First-principles data

TaNb$_{5}$N$_{6}$ [P$\bar{6}$2m] by LDA (remark: doubtful: it includes the strain energy of another functional's geometry) → enthalpy of mixing ΔH$_{mix}$ from the P63/mmc end members NbN and TaN -2.680 meV per atom